Q: What does HSE06 give for rhombohedral CaHfO₃ (space group No. 161)?
A: The computed least direct gap is 6.43 eV, the density is 6.79 g/cm³ and the energy above competing phases is 12 meV/atom.

Task: estimate the HSE06 result for NaCaHoH6 (space group P-6) (remark: 4f levels left out).
Answer: computed least direct gap 4.76 eV

Task: estimate the HSE06 result for orthorhombic Na₃AlP₂ (space group No. 72).
Answer: computed least direct gap 2.32 eV, density 1.95 g/cm³ and energy above competing phases -67 meV/atom
In the lab, it shows a density of 1.94 g/cm³ (orthorhombic, X-ray density).

Task: estimate the HSE06 result for orthorhombic K₂CuP (space group No. 63).
Answer: computed least direct gap 2.02 eV, density 2.70 g/cm³ and energy above competing phases -26 meV/atom

Task: estimate the HSE06 result for tetragonal PbLa₂Se₄ (space group No. 122).
Answer: computed least direct gap 2.54 eV
Experimentally, PbLa2Se4 (I-43d) has a band gap of 1.26 eV (p-type).

Task: estimate the HSE06 result for monoclinic Na₅P₃S₁₀ (space group No. 5).
Answer: computed least direct gap 3.28 eV

Task: estimate the HSE06 result for Pt3BrCl5 (space group C2/m).
Answer: computed least direct gap 2.81 eV

Task: estimate the HSE06 result for Cs2SnSiTe4 (space group I-42m).
Answer: computed least direct gap 1.84 eV

Task: estimate the r2SCANh result for Li4MgWO6 (space group C2).
Answer: computed least direct gap 4.79 eV, computed band gap with spin-orbit coupling 4.65 eV, density 5.14 g/cm³ and energy above competing phases 10 meV/atom

Q: What does r2SCANh give for ilmenite-type TiSnO₃ (space group No. 148)?
A: The computed least direct gap is 2.54 eV, the density is 4.43 g/cm³ and the energy above competing phases is 19 meV/atom.

Q: What does r²SCAN give for BOF (space group Pca21)?
A: The computed least direct gap is 9.88 eV.

Q: What does r2SCANh give for ZnBeSe2 (space group C222)?
A: The computed least direct gap is 3.74 eV, the density is 4.89 g/cm³ and the energy above competing phases is 16 meV/atom.

Task: estimate the r2SCANh result for hexagonal YHS (space group No. 187).
Answer: computed least direct gap 3.16 eV, density 4.46 g/cm³ and energy above competing phases -81 meV/atom

Q: What does r²SCAN give for BaCaSi2O6 (space group P4/mmm)?
A: The computed least direct gap is 3.88 eV.

Task: estimate the r2SCANh result for rhombohedral BC₂N (space group No. 160).
Answer: computed least direct gap 5.69 eV, density 3.53 g/cm³ and energy above competing phases 175 meV/atom

Task: estimate the HSE06 result for orthorhombic CaSO₄ (space group No. 63).
Answer: computed least direct gap 7.55 eV